According to r2SCAN, manganese substituting for copper (Mn_Cu) in 2H-CuAlO2 [P63/mmc] (1/8 substitution) has a substitutional energy of -0.33 eV.